Simulation summary

orthorhombic SrTaP2Cl (Ima2) (+1.2% isotropic strain within the (001) plane) was studied in PET-OMAD-S (machine-learned potential), where its cell volume per atom equals 22.9 Å³/atom.

Within r2SCAN meta-GGA, cubic Hg-Au-Bi compound Hg2AuBi (F-43m) (under 1.5 GPa) is found to have a cell volume per atom of 23.6 Å³/atom.